Computed values

AuYNa2Cl6 (space group Fm-3m) | PET-MAD-S 1.6 (machine-learned potential) | heat of formation: -1.69 eV per atom
Ru2CaBaO6 (space group I-42m) | DFT (PBEsol) | heat of formation: -1.82 eV per atom
TaMoSe4 (space group P-6m2) | PBE+D3(BJ) | heat of formation: -0.73 eV per atom
MoSSe (space group P-6m2) | r2SCAN+rVV10 (remark: doubtful: it includes the strain energy of another functional's geometry) | heat of formation: -0.88 eV per atom